- Si, interstitial yttrium, charge 0, spin 3/2, about Td symmetry, nucleus: Si with 4 Si at 2.30 to 2.35 Å, 4.86 Å from the atom with the most spin, mean of 4 alike: PBEsol on HSE06 geometries (remark: the ground state is unsure; probably depends on the cell's size; the isotropic part lacks core polarization) A$_{iso}$(²⁹Si) -5.69 MHz, A$_{dip}$(²⁹Si) (A∥ = A$_{iso}$ + 2A_dip) 0.03 MHz